First-principles data

compound  system  functional  remark  result
α-cristobalite SiO2(101) with 4.9 single silanols per nm²  band of the Si-O stretch of OH bonded to Si (mixed with the motion of the slab's own bonds; the higher in wavenumber of 2 such; one mode per cell) at the reacting site after the step O-HfCl3* + H2O2 → O-HfCl2(OOH)* + HCl (earlier: HfCl4 binds at O-H and loses Cl as HCl), 1.6 nm² cell  PBEsol  not checked against measurements; the product may have lower forms  absolute IR intensity A per cell (E-field perpendicular to the surface) 0.2 km/mol
hydroxylated m-HfO2(-111) surface with terminal OH, bridging OH and H2O coverages of 2.3, 2.3 and 2.3 nm⁻²  surface Hf atom (bonded to 6 O, and to O of the adsorbate; 1.9 Å below the adsorbate-free surface's top heavy atom) beside intact adsorbed RuO4, adsorbed at an areal density of 0.76/nm²  r2SCAN on r2SCAN+rVV10 geometries  a bond of the surface opens  Hf Bader charge (ground state) 2.67 e; final-state Bader charge of Hf, including the core-hole charge 2.83 e
the reaction Al(CH3)3* → Al(CH3)2* + CH3* on Rh(111) precovered with 1.3 acac per nm²  1.57 nm² cell, acac: acetylacetonate  harmonic transition-state theory on RPBE//rev-vdW-DF2  may be too fast, as any rise to the separated fragments isn't counted  log10(k_f/s⁻¹) at 200 °C 13.0; log10(k_f/s⁻¹) at 300 °C 13.1; log10(k_f/s⁻¹) at 400 °C 13.1; base-10 logarithm of the reaction probability per incident gas molecule at 300 °C, if not blocked by the layer -0.6
clean monoclinic ZrO2(-111)  ordered monolayer of the carboxylic acid C12H24O2 (R-COOH → RCOO* + H*, R = undecyl, H* on a surface anion)  optB88-vdW on rev-vdW-DF2 geometries  this kind of calculation missed its lab check  surface coverage giving the lowest energy per molecule, out of 2.25 and 4.51 2.25 molecules/nm²